When Zr2N2Te (P63/mmc) is calculated with r2SCAN, the magnetization M is 0.0 μ_B/atom.
We ran r²SCAN0 on NiLa₄Si₅O₁₈ (P1) (remark: the magnetic order is undecided) and found that its magnetization M is 0.1 μ_B/atom.
We ran r²SCANh on arsenopyrite-type FeAsSe and found that its magnetization M is 0.0 μ_B/atom.
When Ag(C₅H₅N)(SCN) (P2₁2₁2₁) is calculated with r²SCAN+D4, the magnetization M is 0.0 μ_B/atom.
When MoBi₆O₁₂ (R3̄) is calculated with r²SCAN+rVV10, the magnetization M is 0.0 μ_B/atom.
When Mg2BiN (R-3m) is calculated with r²SCAN+rVV10, the magnetization M is 0.0 μ_B/atom.
When Nb₃GeN (Cmcm) is calculated with r2SCAN, the magnetization M is 0.0 μ_B/atom.
We ran HSE06 on rutile titania (P4₂/mnm) and found that its magnetization M is 0.0 μ_B/atom.
We ran r2SCAN on Ni₃Co₃Fe (R3) and found that its magnetization M is 1.5 μ_B/atom.
When MnLiSi₂O₆ (C2/c) is calculated with r²SCAN+U, the magnetization M is 0.0 μ_B/atom.
We ran revTPSS on Ag₅Ba₆ (Immm) and found that its magnetization M is 0.0 μ_B/atom.
We ran r²SCANh on sulvanite-type copper tantalum selenide (P4̄3m) and found that its magnetization M is 0.0 μ_B/atom.
We ran r²SCAN+rVV10 on Rh₄Sc₅La (P4/mmm) and found that its magnetization M is 0.0 μ_B/atom.
When Cd₃Hf₃O (Fd3̄m) is calculated with r²SCAN+rVV10, the magnetization M is 0.0 μ_B/atom.
We ran r²SCAN+rVV10 on Ho₃AsS₂ (Immm) (remark: 4f moments left out) and found that its magnetization M is 0.0 μ_B/atom.
We ran r2SCAN on B2 RuZr (Pm3̄m) and found that its magnetization M is 0.0 μ_B/atom.